Calculated properties

At the r2SCAN+rVV10 level, Zn(SeCN)2 (I-4) shows a ρ_calc of 3.28 g/cm3, an energy relative to competing phases of 370 meV/atom and a cohesive energy of 4.46 eV/atom. At the r2SCAN+rVV10 level, CuSc3C (Pm-3m) shows a ρ_calc of 3.96 g/cm3, a cohesive energy of 5.24 eV/atom and a density of states at the Fermi level of 0.58 per eV per atom. According to r2SCAN+rVV10, SnMgNa2S4 (I-4) has a ρ_calc of 2.65 g/cm3, an energy relative to competing phases of 57 meV/atom and a cohesive energy of 3.64 eV/atom. According to r2SCAN+rVV10, CrVO4-type TlPO4 has a ρ_calc of 6.44 g/cm3, an energy relative to competing phases of -34 meV/atom and a cohesive energy of 4.69 eV/atom. At the DFT-r2SCAN level, SnWO4 (Cc) shows a ρ_calc of 7.35 g/cm3, an energy relative to competing phases of 6 meV/atom and a cohesive energy of 5.78 eV/atom. According to DFT-r2SCAN, InYb2N (Cmcm) has a ρ_calc of 9.77 g/cm3, an energy relative to competing phases of -8 meV/atom, a cohesive energy of 3.91 eV/atom and a density of states at the Fermi level of 1.85 per eV per atom. At the DFT-r2SCAN level, Li2PdPtH2 (Pmmm) shows a ρ_calc of 8.93 g/cm3, an energy relative to competing phases of 21 meV/atom, a cohesive energy of 3.39 eV/atom and a density of states at the Fermi level of 0.20 per eV per atom. At the r2SCAN+rVV10 level, PtPbI6 (C2/c) shows a ρ_calc of 6.43 g/cm3, an energy relative to competing phases of 18 meV/atom and a cohesive energy of 2.60 eV/atom. At the r2SCAN+rVV10 level, LuCI (P21/c) shows a ρ_calc of 7.43 g/cm3, an energy relative to competing phases of 14 meV/atom, a cohesive energy of 5.55 eV/atom and a density of states at the Fermi level of 0.10 per eV per atom. At the r2SCAN+rVV10 level, HgTl4Te3 (I4/mcm) shows a ρ_calc of 9.49 g/cm3, an energy relative to competing phases of 36 meV/atom, a cohesive energy of 2.46 eV/atom and a density of states at the Fermi level of 0.25 per eV per atom. According to DFT-r2SCAN, LaNaTe2 (P-421m) has a ρ_calc of 4.81 g/cm3 and a cohesive energy of 3.96 eV/atom. According to DFT-HSE06, ZrLiTe2 (R-3m) has a ρ_calc of 5.91 g/cm3. According to r2SCAN+rVV10, BiPtBa (P-6m2) has a ρ_calc of 9.75 g/cm3, a cohesive energy of 4.50 eV/atom and a density of states at the Fermi level of 0.65 per eV per atom. In experiments on KBe2BO3F2 (R32), the density is 2.4 g/cm³ (single crystal). At the r2SCAN+rVV10 level, KBe2BO3F2 (R-3c) shows a ρ_calc of 2.54 g/cm3, an energy relative to competing phases of -22 meV/atom and a cohesive energy of 5.89 eV/atom. According to DFT-r2SCAN, Ta2PbSe4 (R3m) has a ρ_calc of 8.79 g/cm3, an energy relative to competing phases of 21 meV/atom, a cohesive energy of 4.96 eV/atom and a density of states at the Fermi level of 0.60 per eV per atom. At the r2SCAN+rVV10 level, YTeSe (Cmcm) shows a ρ_calc of 5.88 g/cm3, an energy relative to competing phases of 46 meV/atom, a cohesive energy of 4.84 eV/atom and a density of states at the Fermi level of 0.15 per eV per atom.